{"formula": "atomic N adsorbed on bare Pt(111)", "case": "coverage 0.94 per nm²", "xc": "vdW-DF2", "shortest bond from adsorbate N to surface Pt [Å]": 1.96}